{"compound": "α-Al2O3", "space_group": "R-3c", "system": "Ge on Al's site next to Hf on Al's site, charge +1, spin 1/2, about C3 symmetry, nucleus: O with 1 Ge at 1.83 Å and 3 Al at 1.88 to 2.05 Å, 1.83 Å from the atom with the most spin, mean of 3 alike", "method": "r²SCAN on HSE06 geometries", "remark": "this charge is never the stable one; in a test radical the isotropic part was over 25% off the all-electron value", "isotropic part of the ¹⁷O hyperfine tensor [MHz]": -66.9, "¹⁷O anisotropic hfi parameter (A∥ − a)/2 [MHz]": -11.0}